Computed values

Within HSE, substitutional Mo on the W site in tungstenite (tungsten disulfide) (space group P63/mmc, #194) is found to have a single stable charge state of the dopant of 0.00 e.

Within LAK + defect scattering theory, Ni on Al's site in Ni2Al3 (space group P-3m1) (the 2d Al site) (remark: not checked against measurements) is found to have an orientationally averaged specific residual resistivity (dilute limit) of 25.3 μΩ cm per at.%.